DFT results

compound; symmetry; system; method; remark; result
cyclo[CCCHCHCH]* -> cyclo[CCCCHCH]* + H* on Al-terminated RuAl(100); -; -; rev-vdW-DF2; not checked against measurements; reaction energy with each species adsorbed separately 1.35 eV
fluorinated (-111) facet of m-HfO2 carrying 18.3 F per square nanometre; -; ligand transfer F* + AlCl(CH3)2 → Cl* + AlF(CH3)2, which hands Cl to a top Hf atom (originally bonded to 5 F and 3 O), 1.31 nm² cell; r²SCAN+rVV10; "this method missed its lab check on barriers; a lower path may exist; the starting site has a lower form; the surface is metastable, as it has a lower form"; "intrinsic activation energy (relative to the adsorbed reactant) 0.75 eV; ΔE_TS (relative to the separated reactants) -0.71 eV; E_a,rev (from the adsorbed products) 0.34 eV"
ZrO2 in the amorphous state; -; reaction Zr-O + H2O → Zr-OH + H-O of one molecule with one Zr-O bond, at one 2.01 Å bond picked for a low transition state, with the attacked Zr bonded to 7 O, and the leaving O to 2 Zr at an angle of 150° to the bond, before the molecule comes; r²SCAN+rVV10; a learned potential made the glass; "net charge on the attacked Zr by Bader partitioning 2.67 e; q_Bader(leaving O) -1.24 e"
gas-phase dissociation HfEtCl → HfEt + Cl; -; -; PBE0-D3(BJ)//ωB97X-D3(BJ); "not checked against measurements; the spin-orbit correction may lower a closed shell slightly too much"; BDE at 0 K 5.20 eV
rock salt GaN with Sc on 50% of the cation sites; -; stress-free, one quasi-random Ga24Sc24N48 cell; DFT (LDA); the same calculation in r2SCAN+rVV10 missed its lab check; energy difference from the wurtzite phase, E − E_wurtzite 103.8 meV per formula unit
gas-phase dissociative electron attachment e⁻ + HfF2(NMe2)2 → HfF(NMe2)2⁻ + F; -; -; r²SCAN-D4//ωB97X-D3(BJ); not checked against measurements; reaction threshold energy from thermochemistry at 0 K 6.67 eV
polar Pca2₁ phase of Hf0.5Zr0.5O2 with 6.25 cat.% Ga and compensating vacancies on 1.56% of O sites; -; stress-free, one quasi-random Hf15Zr15Ga2O63 cell; r²SCAN+rVV10; -; "volume per cation 33.34 Å³; mean polar displacement of the anions from their fluorite sites 0.246 Å"
first transition state in the aqueous cleavage of the Sn-O bond of Sn(OH)3-OIn(OH)2(H2O) (a cluster model of an oxide of In, Ga, Zn or Sn, such as IGZO or ITO) by HF2⁻; -; "3 further explicit waters, etchant at 1 mol/L, a path on which the metal first binds the new group; at this point: Sn-F forms and H transfer"; B3LYP-D4/C-PCM; -; "tin–oxygen separation along the bond to the leaving group 2.128 Å; imaginary frequency (absolute value) 42 cm^-1; Sn-F distance (forming bond) 3.259 Å; angle θ between the incipient bond and the bond to the leaving group (LG) 92 °"
α-GaN; -; substitutional iron on the gallium site, charge -1, spin 2, about Cs symmetry, nucleus: Ga with 4 N at 1.90 to 1.97 Å, 3.18 Å from the atom with the most spin; PBEsol on HSE06 geometries; not a gapped ground state in this method; "C_Q(⁶⁹Ga) -11.6 MHz; spin-up minus spin-down electron count in the atom's Voronoi cell 0.008 electrons"
one Ir ad-atom on Ir(111) covered by 1.0 ML of pseudomorphic Rh; -; -; r²SCAN+rVV10; "this method missed its lab check on metal adatoms; the program warned about an electronic state; the added element's arrangement is assumed"; E_ads (vs. isolated atom, negative = bound) -5.173 eV
Cl atom elimination from AlCl3(C2H4) upon gas-phase electron capture to leave the AlCl2(C2H4)⁻ anion; -; -; B2GP-PLYP-D3(BJ)//ωB97X-D3(BJ); not checked against measurements; reaction threshold energy from thermochemistry at 0 K 2.35 eV
amorphous SiO2 surface with an OH density of 4.1 nm⁻²; -; "tricarbonyl(trimethylenemethane)ruthenium adsorbed on a full inhibitor layer of butyl(dimethylamino)dimethylsilane (bound by SiMe2(nBu)(NMe2) + H* → SiC6H15* + C2H7N; 2.1 per nm²), 1.45 nm² cell, gas at 10 Pa"; transition-state theory on optB88-vdW//r²SCAN+rVV10; "not checked against measurements; one patch of a glass that a learned potential made; the slab has a lower form; with estimated vibrations"; base-10 logarithm of the equilibrium fractional coverage of the intact adsorbate at 250 °C, without reactions -8.8
bare Co(0001); -; "reaction [C2H5O]* + Hf(NMe2)4 → NMe2* + [C2H5O]Hf(NMe2)3 (Hf(NMe2)4 = tetrakis(dimethylamido)hafnium) at a full inhibitor layer of ethanol (bound by EtOH → C2H5O* + ½ H2; 5.4 per nm²), 1.47 nm² cell, gas at 10 Pa"; transition-state theory on rev-vdW-DF2//r²SCAN+rVV10; "not checked against measurements; an unconfirmed saddle; with estimated vibrations"; log10(k/s⁻¹) from the adsorbed state at 250 °C -13.2
InGaZnO4 in the amorphous state; -; "O atom (bonded to 1 In, 1 Ga and 1 Zn; 3.60 Å from the defect) at an O vacancy (charge +2; the missing O was bonded to 1 In, 2 Ga and 1 Zn; nearest metals Ga at 2.3 Å, In at 2.4 Å, Ga at 2.5 Å, Ga at 2.8 Å and Zn at 2.9 Å)"; DFT (r2SCAN); "not checked against measurements; a learned potential made the glass; without the cell's charged background, about 0.2 eV higher per unit of positive charge; with the core hole its sign may differ"; "initial-state O 1s core-level binding energy shift relative to the O average in the defect-free film -0.16 eV; initial-state chemical shift of the O 1s XPS binding energy from the same atom's defect-free value 0.05 eV"
supported Al_5 cluster on a single layer of WS2; -; lowest form found, unreacted with the surface; rev-vdW-DF2; "the same calculation in r2SCAN+rVV10 missed its lab check; a larger cell may hold a lower, longer shape"; "average adatom–adatom binding energy per atom of the cluster, isolated-adatom reference (positive = attractive) 0.82 eV; energy cost of splitting off one atom as an isolated adatom 0.94 eV; per-atom energy with the bulk metal as zero 1.35 eV; E_b = (E_slab + n E_atom − E_cluster/slab)/n 2.00 eV; E_frag (3 + 2 atoms, fragments adsorbed) 2.07 eV"
hydrogen-passivated Ge(100)-2×1 surface with one hydrogen atom on each dimer atom; -; etch step (*Ge)2(*GeH)GeH + HF(g) + HF(g) → (*Ge)2(*GeH)GeF + HF(g) + H2(g) (HF replacing H, with a second HF as the proton's relay), 1.28 nm² cell; transition-state theory on HSE06-D3(BJ)//r²SCAN+rVV10 with a ωB97M-V cluster correction; r2SCAN+rVV10 missed its lab check on barriers; "decadic logarithm of the barrier-crossing rate constant in s⁻¹ from the adsorbed state at 25 °C -6.7; decadic logarithm of the barrier-crossing rate constant in s⁻¹ from the adsorbed state at 250 °C 1.5; decadic logarithm of the barrier-crossing rate constant in s⁻¹ from the adsorbed state at 600 °C 5.9"
cyclo[CH2CH2CH2CH2CH2CH] adsorbed on Mo/N-terminated β-Mo2N(001); -; -; RPBE//rev-vdW-DF2; the same calculation in rev-vdW-DF2 missed its lab check; formation energy (reference species: CH4(g), H2(g)) 5.74 eV
MgO; Fm-3m; interstitial F, with the pure elements as reservoirs; hybrid DFT (HSE06); "a lower state may be missing; not checked against measurements"; "formation energy ΔE_f with the Fermi level at the center of the bandgap 1.57 eV; stable charge state q at midgap E_F -1 e; formation energy in the -1 charge state with the Fermi level at the valence band maximum 4.84 eV"
zinc-blende BP; -; substitutional tantalum on the boron site, neutral, 2 unpaired electrons, 1e20 defects/cm³; r²SCAN + T-matrix and Boltzmann transport; "this method missed its lab check; leaves out scattering by the defect's spin or reorientation"; "mean rate of pure mass-difference scattering of phonons by defects at 1.5 THz 1.4 ns⁻¹; mean rate of pure mass-difference scattering of phonons by defects at 2 THz 6.4 ns⁻¹; mean rate of pure mass-difference scattering of phonons by defects at 3 THz 140 ns⁻¹; mean rate of pure mass-difference scattering of phonons by defects at 4 THz 690 ns⁻¹; mean rate of pure mass-difference scattering of phonons by defects at 6 THz 79 ns⁻¹; mean rate of pure mass-difference scattering of phonons by defects at 8 THz 70 ns⁻¹"
thiophene adsorbed on Ru(0001), with a quarter layer of O in hcp hollows (2×2); -; coverage 0.99 per nm², intact; rev-vdW-DF2; "partly dissociated, with a bond stretched by over 18%; a bond of the surface opens"; closest bonding distance of adsorbate S to surface Ru 2.34 Å
Hf0.5Zr0.5O2, tetragonal, S.G. P42/nmc, 6.25% of cation sites occupied by Te; -; stress-free, one quasi-random Hf15Zr15Te2O64 cell; r²SCAN+rVV10; -; "O effective coordination number 3.2; average bond length of O 2.136 Å"
4H-SiC; -; rhodium at an interstitial site, in its lowest form at each charge; hybrid DFT (HSE06); "the spin is unsure; not checked against measurements"; "charge-state +1 relaxation volume, Fermi level pinned to the valence band edge 14.5 Å³; defect relaxation volume in charge state +1 at E_F = E_CBM 14.9 Å³; slope of defect formation energy vs. (001) biaxial tensile strain, charge state +1, Fermi level at VBM -458 meV/%; first derivative of the defect formation energy with respect to tensile strain, [100] uniaxial stress, q = +1, Fermi level pinned at the top of the valence band -181 meV/%"
splitting in aqueous solution, by the F⁻ anion with the NH4⁺ cation, of the Si–N bond in the Si(NH2)3-NH2 cluster used to model silicon nitride; -; 3 further explicit waters, etchant at 1 mol/L, its parts already together, an alternative to the lowest path found, associative path; PBE0-D3(BJ)/SMD//B3LYP-D4; "this method missed its lab check; ωB97M-V's Si-N barriers are far below those from measured etch rates"; overall free-energy barrier ΔG‡ (25 °C, largest climb from the reactants or any earlier minimum) 44.3 kJ mol⁻¹
aqueous [Co(O2)(H2O)5]⁺; -; "octahedral, quintet, ligand bound by 1 O; ligand, in any protonation state: peroxide"; ωB97M-V/SMD//B3LYP-D4 with 12 explicit outer waters; a ligand is largely a radical, so the oxidation state is only formal; Σq_IAO(outer H2O) 0.45 e